First-principles data

With GFN1-xTB (tight binding), we obtain for ordered In0.5Ga1.5O3 (space group Cm, #8) (biaxially strained by +0.5% in the (010) plane) a cell volume per atom of 13 Å³ per atom. With PBE+D3(BJ), we obtain for ordered GaTe0.5Se0.5 (space group R3m, #160) a unit cell dimension a of 3.938 Å, a cell length c of 24.27 Å, a volumetric mass density of 5.287 g cm⁻³, a mean nearest-neighbor separation of 2.513 Å, a minimum distance from Te to its nearest neighbors of 2.637 Å and a longest center-to-vertex distance in the Te coordination polyhedron of 2.637 Å. Calculations on ordered HgSe0.25Te0.5S0.25 (space group P1, #1) with PBEsol yield a cell volume per atom of 31 Å³ per atom. With GFN1-xTB (tight binding), we obtain for β-Si3N4 (+1.5% strain applied along the [11-20] axis) a strain energy of 1.853 meV/atom and a tension-positive uniaxial stress of 3.522 GPa.